Crystal, Symmetry, Functional, Remark, Result
RuMnBa2O6, R-3m, r2SCAN, the magnetic order is undecided, net spin moment 0.1 μB/atom
MgSrBaSi2O7, P21, r2SCAN+U ΔSCF, -, Stokes shift of Ce(III) luminescence 0.14 eV